## amorphous indium gallium oxide with an atomic In:Ga ratio of 2:1, O atom (bonded to 3 In and 1 Ga; to 2 In and 1 Ga without the defect; 2.89 Å from the defect) at an O vacancy (charge 0; the missing O was bonded to 4 In; nearest metals In at 1.7 Å, In at 1.9 Å, In at 2.3 Å, In at 2.4 Å and Ga at 3.5 Å)
HSE06 on r²SCAN geometries results
remark: such values missed their lab check; a learned potential made the glass; it may ionize in a larger cell
¹⁷O C_Q: 2.66 MHz